Computed values

Crystal	System	Functional	Remark	Energy of removal at the most favourable site found, using surface ligands where any are needed [eV]
Ag(111) surface carrying 1.2 adsorbed bromine atoms per nm², with no termination before adsorption	removal of one surface atom as Ag(g), 0.86 nm² surface cell	r2SCAN+rVV10	not checked against measurements; an upper bound	3.59
F-for-OH exchanged Si(111) (2.6 per nm²) starting from one OH on every top Si	removal of one surface atom as SiF2(g), 1.15 nm² surface cell	HSE06//r2SCAN+rVV10	not checked against measurements; an upper bound	4.38
initially clean rutile GeO2(110) with 2.8 O atoms per nm² each replaced by 2 F atoms	removal of one surface atom as GeF4(g), 1.07 nm² surface cell	RPBE//r2SCAN+rVV10	not checked against measurements; an upper bound; sensitive to the slab's thickness	1.53
initially unpassivated 4H-SiC(11-20) with 7.5 nm⁻² adsorbed F	removal of one surface atom as SiF(g), 1.07 nm² surface cell	HSE06//r2SCAN+rVV10	not checked against measurements; an upper bound	4.52
hydroxylated monoclinic ZrO2 (-111) surface with 4.5 bridging OH/nm², after uptake of 3.0 HCl/nm²	removal of one surface atom as H2O(g), 1.33 nm² surface cell	r2SCAN+rVV10	not checked against measurements; a rebuilt layer, which a real surface needn't reach; an upper bound	1.31
Si0.5Ge0.5(100)-(2×1) with one H per dimer atom, after adsorption of 3.3 HCl per nm²	removal of one surface atom as GeH2(g), 1.23 nm² surface cell	rev-vdW-DF2//r2SCAN+rVV10	not checked against measurements; a rebuilt layer, which a real surface needn't reach; an upper bound; one random arrangement of the alloy	2.61
(2×1)-reconstructed Ge(100) with one H on every dimer atom after H→F exchange of 4.7 per nm²	removal of one surface atom as GeF2(g), 1.28 nm² surface cell	RPBE//r2SCAN+rVV10	not checked against measurements; an upper bound	1.53
initially clean ZrN(100) after adsorption of 14.3 H atoms per nm²	removal of one surface atom as Zr(g), 0.84 nm² surface cell	RPBE//r2SCAN+rVV10	not checked against measurements; a rebuilt layer, which a real surface needn't reach; an upper bound	7.99
tetragonal SrTiO3(001) (TiO2 termination), clean at the outset, carrying 14.9 adsorbed HF per nm²	removal of one surface atom as TiF4(g), 1.21 nm² surface cell	HSE06//r2SCAN+rVV10	not checked against measurements; a rebuilt layer, which a real surface needn't reach; an upper bound	2.90
Ru(10-10) surface carrying 17.4 adsorbed fluorine atoms per nm², with no termination before adsorption	removal of one surface atom as RuF4(g), 0.92 nm² surface cell	RPBE//r2SCAN+rVV10	not checked against measurements; a rebuilt layer, which a real surface needn't reach; an upper bound; its electronic state is in doubt; r2SCAN+rVV10's magnetism here may be an artefact	-0.21
initially clean diamond(100)-(2×1) with symmetric dimers after adsorption of 7.9 Cl atoms per nm²	removal of one surface atom as CCl(g), 1.01 nm² surface cell	RPBE//r2SCAN+rVV10	not checked against measurements; an upper bound; its electronic state is in doubt; r2SCAN+rVV10's magnetism here may be an artefact	6.88
Nb(110) surface carrying 3.3 adsorbed fluorine atoms per nm², with no termination before adsorption	removal of one surface atom as Nb(g), 0.92 nm² surface cell	RPBE//r2SCAN+rVV10	not checked against measurements; an upper bound	7.52